[r²SCAN] Pd5CuZn2 (Pbam): Re ε_r at 633 nm wavelength = -6.6, imaginary relative permittivity (2nk) at 633 nm = 18
[r2SCAN+U+rVV10] RbMnPuCl6 (P-31c): first-neighbor distance r(Mn–Cl) = 2.55 Å, first-neighbor distance r(Pu–Cl) = 2.72 Å, first-neighbor distance r(Rb–Cl) = 3.23 Å
[r²SCAN] ordered LiTe0.5S1.5 (P2_1/c): first-neighbor distance r(Te–S) = 2.36 Å, first-neighbor distance r(Li–S) = 2.52 Å
[r²SCAN] NbMnCo2 (P4/mmm): saturation magnetic polarisation J_s = 1.30 T, spin polarization P at the Fermi energy = 71 %
[r²SCAN] shandite-type Pd3Pb2S2: imaginary part of the interband dielectric function at 3 eV = 12, imaginary part of the interband dielectric function at 5 eV = 6.3
[r²SCAN] WNi9Sb2 (P4/mmm): plasma frequency ω_p = 2.58 eV, root-mean-square Fermi velocity = 1.95 ×10⁵ m/s, bulk resistivity × electron mean free path = 16.7 ×10⁻¹⁶ Ω m², lowest plasma frequency ω_p = 1.95 eV, max. plasma freq. = 2.84 eV, figure of merit ρλ along the optimal transport axis = 14.4 ×10⁻¹⁶ Ω m²
[r²SCAN] Nb2FeSi2 (Immm): bulk modulus B = 200 GPa
[r²SCAN] Cr2Ni5Ru (Immm), 99Ru Mössbauer spectrum: Ru Mössbauer isomer shift with respect to ruthenium metal = 0.05 mm/s, eQV_zz(Ru) = 0.34 mm/s, electric field gradient (EFG) V_zz at ruthenium nuclei = 4.36 ×10²¹ V/m², η_Q(Ru) = 0.33